DFT results

DFT (r2SCAN) run on cubic HfMo7 (Im-3m), (111) facet finished: surface energy γ = 3.1 J/m^2
r2SCAN+rVV10 run on cubic La4Ge3 (I-43d), (211) facet finished: surface energy γ = 1.1 J/m^2